Crystal  Symmetry  Case  Method  Remark  Result
NbRh3  P63/mmc  -  LDA  -  near-Fermi-level density of states (DOS, window half-width ≈ 0.2 eV) 0.614 states/eV per atom
sodium aluminate  P63/mmc, no. 194  at the lattice parameters of AgAlO2  r2SCAN  -  directional harmonic mean hole mass ⟨1/m_h*⟩⁻¹ 1.088 mₑ
Zn3Hg2S4Te  Imm2, no. 44  -  PBEsol  -  cell volume per atom 23 Å^3/atom
Mn3CdO4  R-3m, no. 166  -  r2SCAN  -  B_0 161 GPa
Lu3ScHfN4  Cm  -  PBEsol  -  near-Fermi-level density of states (DOS, window half-width ≈ 0.2 eV) 0.295 states/eV per atom
As4SeS2  R-3m, no. 166  -  rVV10  doubtful: so small a gap may close between the k-points  calculated bandgap energy 0.0 eV
VTiAs2  Pmc21, no. 26  -  optB86b-vdW  doubtful: it includes the strain energy of another functional's geometry  enthalpy of formation -0.7 eV per atom
CeNiAlSn3  Cmcm, no. 63  -  MS1  -  near-Fermi-level density of states (DOS, window half-width ≈ 0.4 eV) 1.013 states/eV per atom